Task: estimate the LDA result for barium copper silicide (BaCu3Si) (P4/nmm) (remark: doubtful: it includes the strain energy of another functional's geometry).
Answer: formation energy -0.13 eV per atom

Task: estimate the HSE06 result for BiMoN3 (Ama2) (+2% uniaxial strain along [100], other dimensions held).
Answer: mean distance to the nearest neighbour 1.937 Å, shortest distance from N to its first shell of neighbours 1.768 Å and longest distance from N to its first shell of neighbours 2.080 Å

Q: What does r2SCAN give for lanthanum tin oxide (La6Sn3O2) (I4/mmm) ((001) plane strained biaxially by +2.4%, remaining dimensions unchanged)?
A: The mean distance to the nearest neighbour is 2.745 Å, the shortest distance from La to its first shell of neighbours is 2.413 Å and the longest distance from La to its first shell of neighbours is 2.581 Å.

Task: estimate the PBEsol+DMFT result for MnTaNb intermetallic (P3m1).
Answer: largest lasting moment of a d shell in the paramagnet 0.224 μB, largest instantaneous moment of a d shell 2.051 μB and mass enhancement of the quasiparticles 1.214